r²SCAN predicts that an O atom (bonded to 3 In and 1 Zn; 2.99 Å from the defect) at interstitial H (charge +1; as a hydroxyl; nearest metals Zn at 2.2 Å, Zn at 2.4 Å, Zn at 2.7 Å, In at 2.7 Å and In at 2.9 Å) in InGaZnO4 in the amorphous phase (remark: not checked against measurements; a learned potential made the glass; without the cell's charged background, about 0.2 eV higher per unit of positive charge; with the core hole its sign may differ) has an initial-state ΔBE(O 1s) vs. the O mean in the defect-free film of -0.01 eV and a ΔE_B(O 1s, initial state) with respect to the same site in the defect-free cell of 0.03 eV.